DFT results

## cubic In2O3, pair made of substitutional Si on the In site and an O self-interstitial, charge +2, spin 1/2, on the In site with 6 O at a mean 2.19 Å, about C1 symmetry, nucleus: In with 6 O at 2.10 to 2.31 Å, 3.22 Å from the atom with the most spin
HSE06 results
remark: the isotropic part lacks core polarization
A(¹¹⁵In) principal value (smallest in magnitude): -24.6 MHz
intermediate-magnitude principal value of the ¹¹⁵In hyperfine tensor: -30.7 MHz
largest-magnitude principal component of the indium-115 hyperfine interaction: -31.4 MHz

## InGaZnO4 (space group P2/m), Ag on Ga's site, Ga and Zn ordered in rows, charge +1, spin 1/2, about Cs symmetry, nucleus: In with 6 O at 2.13 to 2.23 Å, 4.86 Å from the atom with the most spin, mean of 2 alike
HSE06 results
remark: the isotropic part lacks core polarization
A(¹¹⁵In) principal value (smallest in magnitude): -3.04 MHz
intermediate-magnitude principal value of the ¹¹⁵In hyperfine tensor: -3.84 MHz
largest-magnitude principal component of the indium-115 hyperfine interaction: -3.97 MHz